Simulation summary

Within DFT-r2SCAN, Sr4Ca2SnGeTe8 in C2/m (remark: doubtful) is found to have a reciprocal of the direction-averaged inverse hole effective mass of 1.484 m_e.
Within r2SCAN+D3(BJ), AgH₄WNTe₄ in I-4, #82 is found to have a theoretical band gap E_g of 0.7 eV.
nitrogen in P6₃/mmc, #194 ((0001)-plane biaxial strain: +2%, cell clamped out of plane) was studied in HSE06+D3 (remark: doubtful), where its reciprocal of the direction-averaged inverse hole effective mass equals 3.384 m_e.
CdZnSnO4 in Pmma (-3% uniaxial strain along [001], other dimensions held) was studied in HSE06@PBE, where its theoretical band gap E_g equals 2.2 eV.
Within mBEEF, HfWO₄ in I4₁md, #109 is found to have an electronic DOS in a window of about ±0.4 eV centered on the Fermi energy of 0.361 states/eV per atom.
InAuSb in F-43m was studied in DFT-PBEsol, where its theoretical band gap E_g equals 0.0 eV.
Within PET-OMat-S (machine-learned potential), Hf₃Co₂Ga₃ in P-62m, #189 is found to have a C44 of 93.99 GPa, a Poisson's ratio (Voigt–Reuss–Hill average) of 0.277, a longitudinal sound velocity v_l (polycrystalline) of 4.512 km s⁻¹, an isotropic aggregate V_S of 2.505 km s⁻¹ and a Debye temperature from elastic constants of 326.3 K.
Within DFT-r2SCAN, TiFe₄Ir in F-43m, #216 (moments at tetrahedral angles) is found to have a net spin moment of 0.0 Bohr magnetons per atom.
C₄H₂₁NO₆ in P2₁/m, #11 (under an applied pressure of 0.5 GPa) was studied in DD-r2SCANH, where its theoretical direct band gap equals 8.867 eV.
Within DFT-HSE06, Pd₄NiAgSn₂ in Pmmm, #47 is found to have a theoretical band gap E_g of 0.0 eV.
Within BLYP, Ag₈Al₃Ga₃ in Pm, #6 (ordering with Pm symmetry, 58% of pairs unlike) (remark: doubtful: it includes the strain energy of another functional's geometry) is found to have an enthalpy of formation of 0.1 eV per atom.
CsOsF6 in R-3m (+0.5% uniaxial strain along [1-100]) was studied in OFR2, where its theoretical band gap E_g equals 1.4 eV.
C₇H₃ClN₂O₂ in P-1, #2 (+2.25% biaxial strain parallel to (001)) was studied in DD-RSH-CAM, where its theoretical direct band gap equals 5.878 eV.
NbCoSi in R-3m, #166 was studied in DFT-PBEsol, where its enthalpy of formation equals -0.2 eV per atom.
Within DFT-PBEsol, Ba₂Sc₂O₅ in Pbam, #55 (under an applied pressure of 2 GPa) is found to have a median photon energy of the optical transitions of 7.964 eV.
Co₄In₃Sn₃ in P2/c, #13 was studied in DFT-r2SCAN, where its ρ_calc equals 8.979 g/cc, its mean nearest-neighbor separation equals 2.585 Å, its a equals 5.263 Å, its unit-cell parameter b equals 8.722 Å, its cell length c equals 7.543 Å and its β angle of the conventional unit cell equals 90.06 °.